DFT results

crystal	symmetry	system	method	remark	result
Sc2In2GaN5	Cm, monoclinic	O on the N site (site 4 of 5), 1 in 15	r²SCAN+D3(BJ)	-	calculated largest eigenvalue gap in the neighborhood of the Fermi level 2.062 eV; calculated E_LUMO − E_HOMO 0.000 eV
Ba2CaPbNb4O12	I4/mmm, tetragonal	-	PBEsol	-	bulk modulus B_0 190 GPa
AuLiTe4	P2/c	(010) surface, 4.4 Å film	PBE+D3(BJ)	doubtful: it includes the strain energy of another functional's geometry	specific surface energy 0.47 J m⁻²
Ni3Fe	-	(111) film, about 8 Å thick, with Co for the outermost Ni	PBE	doubtful	spin polarisation in the vicinity of the Fermi level -74.73 %